With PET-OMAD-S (machine-learned potential), we obtain for rhombohedral Al₅As₆In₂P (space group R3m) a lowest optical-branch frequency at the BZ center (negative for an imaginary mode) of 30.15 1/cm.